Computed values

## TiRuO3 (P21/m), (001) surface, 13.4 Å film
PBEsol+U results
remark: doubtful: it includes the strain energy of another functional's geometry
surface energy γ: 0.92 J/m^2

## Ir1 Mg1 Sc1 Zr1 (F-43m, No. 216), (110) surface, 18.8 Å film
DFT-r2SCAN results
remark: doubtful: the cells may differ in a second way, such as a distortion that only some of them made, so their differences needn't come from the stated change
surface energy γ: 0.98 J/m^2